DFT results

- monoclinic Ga2O3, Li-on-Ga substitution complexed with the H interstitial, charge -1, on the Ga site with 4 O at 1.84 to 1.87 Å, atom: Li with 4 O at 1.82 to 2.05 Å, part of the defect: r2SCAN ΔSCF (remark: such values missed their lab check, which had only other elements) ΔE_B(Li 1s) relative to Li_Ga (q = -2) -0.15 eV, initial-state term of ΔE_B(Li 1s) (reference: Li on the Ga site, defect charge -2) 0.00 eV, final-state relaxation contribution to the Li 1s BE shift (reference: Li on the Ga sublattice at charge -2) -0.15 eV